Simulation summary

r²SCAN+SOC run on monoclinic As5In7Sb2 [Cm, #8], Ge-for-As substitution (Ge_As) (site 1 of 5), 1 out of 15 (remark: doubtful: it includes the strain energy of another functional's geometry) finished: substitution energy = 1.35 eV
r2SCAN run on tetragonal Al4Ni3Pt [I4/mmm, #139], In-for-Al substitution (In_Al), 1 out of 16 finished: density of states within about 0.4 eV of the Fermi level = 0.427 states/eV per atom
r2SCAN run on (1 0 0)-oriented tetragonal PtSi2V2 surface [P4/mbm, #127], 12.4 Å thick (remark: doubtful) finished: net magnetic moment = 0.32 μB/atom
SevenNet-0 (machine-learned potential) run on triclinic Si5Sn2 [P1, #1], B-for-Si substitution (B_Si) (site 10 of 10), 1 out of 20 finished: substitution energy = 0.70 eV